Computed values

Compound	Space group	Method	Result	measured
monoclinic calcium metavanadate (CaV₂O₆)	No. 12	r2SCAN	electronic dielectric constant 3.74; ionic contribution to the dielectric constant 7.51; refraction index 1.93; optical birefringence 0.247; R (below E_g) 0.101; electronic polarizability volume 14.5 Å³ per formula unit	-
Ba2CrO3F	P4/nmm	r2SCAN+U and HSE06	electronic dielectric constant 3.73; ionic contribution to the dielectric constant 10.0; refraction index 1.93; optical birefringence 0.089; R (below E_g) 0.101; electronic polarizability volume 12.4 Å³ per formula unit	-
Na2Zn(SO4)2·4H2O	P21/c	r2SCAN	electronic dielectric constant 2.32; ionic contribution to the dielectric constant 3.80; refraction index 1.52; optical birefringence 0.002; R (below E_g) 0.043; electronic polarizability volume 17.8 Å³ per formula unit	refractive index 1.515 (at 589 nm, greatest principal value)
Mg2InPN4	Pmn21	HSE06	electronic dielectric constant 4.51; refraction index 2.12; optical birefringence 0.160; R (below E_g) 0.129; electronic polarizability volume 12.3 Å³ per formula unit	-
monoclinic ZnGe₂F₆	No. 15	HSE06	electronic dielectric constant 2.33; refraction index 1.53; optical birefringence 0.048; R (below E_g) 0.043; electronic polarizability volume 11.1 Å³ per formula unit	-
orthorhombic SrSn₂O₃	No. 54	HSE06	electronic dielectric constant 3.80; refraction index 1.95; optical birefringence 0.176; R (below E_g) 0.104; electronic polarizability volume 15.5 Å³ per formula unit	-
K2HgO2	I4/mmm	HSE06	electronic dielectric constant 2.85; refraction index 1.69; optical birefringence 0.208; R (below E_g) 0.065; electronic polarizability volume 9.65 Å³ per formula unit	-
monoclinic CsHS₂O₆F₂	No. 15	HSE06	electronic dielectric constant 2.08; refraction index 1.44; optical birefringence 0.046; R (below E_g) 0.033; electronic polarizability volume 12.1 Å³ per formula unit	-